Calculated properties

formula & space group & system & functional & result \\
\hline
HfPdAgAl & F$\bar{4}$3m & germanium-on-aluminum substitution (Ge$_{Al}$), 1 of 8 replaced & vdW-DF2 & density of states within about 0.4 eV of the Fermi level 0.379 states/eV per atom \\
La$_2$Rh$_4$AlGe$_3$ & P$\bar{4}$m2 & neutral rhodium vacancy (V$_{Rh}$) (site 3 of 3), supercell size: 30 atoms & optB86b-vdW & density of states within about 0.4 eV of the Fermi level 0.623 states/eV per atom \\
NbMo$_7$ & R$\bar{3}$m & - & r²SCAN & density of states within about 0.4 eV of the Fermi level 0.511 states/eV per atom \\
rutile VO$_2$ & - & - & optB88-vdW & density of states within about 0.4 eV of the Fermi level 0.541 states/eV per atom; spin polarisation near the Fermi level 82.82 %; largest spin moment on one atom 1.007 μB \\
TiCo$_2$Al & P4/mmm & zirconium-on-titanium substitution (Zr$_{Ti}$), 1 of 8 replaced & optPBE-vdW & density of states within about 0.4 eV of the Fermi level 0.686 states/eV per atom; spin polarisation near the Fermi level 20.15 %; net spin moment of the cell 6.344 μB; largest spin moment on one atom 0.475 μB \\
SrCuP & P-6m2 & Rb substituting for Sr, 1 in 8 & HSE06 & density of states within about 0.4 eV of the Fermi level 0.124 states/eV per atom \\
SrHf$_3$N$_4$ & P6$_3$/mmc & neutral nitrogen vacancy (V$_{N}$) (3-fold site), supercell size: 48 atoms & PBEsol & density of states within about 0.4 eV of the Fermi level 0.264 states/eV per atom \\
A15 Nb$_3$Pt & Pm$\bar{3}$n & strontium-on-niobium substitution (Sr$_{Nb}$), 1 of 24 replaced & HSEsol & density of states within about 0.4 eV of the Fermi level 0.686 states/eV per atom \\
Ti$_2$Te$_3$ & R$\bar{3}$ & - & LDA & density of states within about 0.4 eV of the Fermi level 0.828 states/eV per atom \\
Cu3Au-type PtCu$_3$ & - & rhenium-on-copper substitution (Re$_{Cu}$), 1 of 24 replaced & BEEF-vdW & density of states within about 0.4 eV of the Fermi level 0.414 states/eV per atom \\
Sc$_3$AsTe$_3$ & P2$_1$/m & selenium-on-arsenic substitution (Se$_{As}$), 1 of 4 replaced & AM05 & density of states within about 0.4 eV of the Fermi level 0.247 states/eV per atom \\
W$_2$V$_2$S$_5$Te$_3$ & P3m1 & niobium at the tungsten position (Nb$_{\mathrm{W}}$) (next to 6 Te), 1 in 6 & rVV10 & density of states within about 0.4 eV of the Fermi level 0.472 states/eV per atom; spin polarisation near the Fermi level -17.98 %; net spin moment of the cell 4.745 μB; largest spin moment on one atom 0.809 μB \\
Fe3Ge & Pm-3m & Ag substituting for Ge, 12.5% Ag & HSE06 & density of states within about 0.4 eV of the Fermi level 0.444 states/eV per atom; spin polarisation near the Fermi level -45.55 %; net spin moment of the cell 69 μB; largest spin moment on one atom 3.078 μB \\
AuCuSn$_2$ & P$\bar{1}$ & - & r2SCAN+SOC & density of states within about 0.4 eV of the Fermi level 0.343 states/eV per atom \\
ZrNbSb & Fmmm & - & WC & density of states within about 0.4 eV of the Fermi level 0.567 states/eV per atom \\
Ba$_2$Ag$_4$BiAs$_3$ & P$\bar{4}$m2 & neutral native silver interstitial (Ag$_{i}$), supercell size: 30 atoms & r²SCAN & density of states within about 0.4 eV of the Fermi level 0.213 states/eV per atom \\